hexagonal Mn2Nb [P63/mmc] was studied in GGA-PBE, where its spin magnetic moment of Nb equals 0.02 Bohr magnetons and its spin magnetic moment of Mn equals 0.96 Bohr magnetons.